Formula & Space group & Case & Method & Remark & Result \\
\hline
Co1 Fe1 Mn2 N4 & I$\bar{4}$ & Zn on the Mn site (Zn$_{\mathrm{Mn}}$) (site 1 of 2), sublattice concentration 1/8 & LDA & - & density of states within about 0.4 eV of the Fermi level 0.715 states/eV per atom \\
Cd2 S1 Se2 Zn1 & P3m1 & (11$\bar{2}$0) surface, t$_{film}$ = 8.3 Å & HSE06 & - & electron affinity 3.87 eV \\
Au1 Ca1 In1 & Pnma & Pb on the In site (Pb$_{\mathrm{In}}$), Pb doping level: 12.5% & BLYP & - & density of states within about 0.4 eV of the Fermi level 0.487 states/eV per atom \\
Mo1 Nb1 S2 Se2 & - & Te on the S site (Te$_{\mathrm{S}}$) (next to 1 Mo and 2 Nb) in a sheet, sublattice concentration 1/12 & PBEsol & - & density of states within about 0.4 eV of the Fermi level 0.585 states/eV per atom \\
C8 Mo1 Si7 & P3m1 & Ge on the Si site (Ge$_{\mathrm{Si}}$) (site 3 of 7), Ge doping level: 14.3% & r²SCAN & - & density of states within about 0.4 eV of the Fermi level 0.113 states/eV per atom \\
cupric molybdate-III & P$\bar{1}$ & (001) surface, t$_{film}$ = 17.4 Å & LDA & not the ground state; doubtful: the run may have ended in a false, metastable or unconverged electronic or spin state & work function 7.12 eV \\
Co1 In1 Ni1 Sb1 & Pmma & neutral In vacancy (V$_{\mathrm{In}}$), supercell of 32 atoms & SOGGA11 & - & density of states within about 0.4 eV of the Fermi level 0.783 states/eV per atom; spin polarisation near the Fermi level -31.60 %; net spin moment of the cell 6.939 μB; largest spin moment on one atom 1.028 μB \\
Ag2 Ge1 Mg1 O4 & I$\bar{4}$ & (100) surface, t$_{film}$ = 10.0 Å & PBEsol & - & surface energy 0.86 J/m2 \\
1T-titanium disulphide & P$\bar{3}$m1 & Y on the Ti site (Y$_{\mathrm{Ti}}$), sublattice concentration 1/9 & SevenNet-l3i5+D3(BJ) (machine-learned potential) & - & substitution energy 0.10 eV \\
N2 Ti1 Zr1 & C2/m & (010) surface, t$_{film}$ = 7.8 Å & PBEsol & - & surface energy 2.87 J/m2 \\
InGa7TeSe7 & P1 & - & HSE06+D3(BJ) & - & computed widest gap near the Fermi level 1.439 eV; computed gap between filled and empty levels 1.439 eV \\
MgTiRh4Zn2 & P4/mmm & Ga substituting for Zn (site 1 of 2), 1 in 8 & PBEsol & - & substitution energy -1.10 eV \\
Al3 As2 Ga1 Sb2 & Amm2 & - & PET-OMat-S (machine-learned potential) & - & bulk modulus 56 GPa \\
beta-ytterbium orthoborate & - & neutral B vacancy (V$_{\mathrm{B}}$), supercell of 40 atoms & r²SCAN & 4f levels left out; 4f moments left out & net spin moment of the cell 3 μB; largest spin moment on one atom 0.741 μB \\
Cu1 Mn1 Se2 Tl1 & I$\bar{4}$m2 & - & r2SCAN+rVV10 & not the ground state & largest spin moment on one atom 4.312 μB \\
Ag16 Bi3 Ca4 Sb1 & P$\bar{4}$3m & - & PET-MAD-S 1.6 (machine-learned potential) & - & volume 21.2 Å³/atom \\